| compound | space group | theory | cell volume per atom [Å3/atom] |
|---|---|---|---|
| MnAuF₃ | P1 | r²SCAN+U | 14 |